When the dissociation of adsorbed BHCl2 into adsorbed BHCl and Cl on W(110) is calculated with rev-vdW-DF2 (remark: not checked against measurements), the surface reaction energy ΔE, each adsorbate in its own cell is -0.88 eV.
When the reaction Ir(MeCp)(cod)(g) + 28 H2O(g) → Ir(s) + 14 CO2(g) + 75/2 H2(g) (cod: 1,5-cyclooctadiene) is calculated with r2SCAN+rVV10//rev-vdW-DF2 (remark: this method missed its lab check, putting depositions too far uphill), the electronic reaction energy ΔEr is 15.96 eV, the thermodynamic driving force as ΔG of reaction at 200 °C, each gas at 1 bar is -2.39 eV, the thermodynamic driving force as ΔG of reaction at 300 °C, each gas at 1 bar is -4.83 eV and the thermodynamic driving force as ΔG of reaction at 400 °C, each gas at 1 bar is -7.38 eV.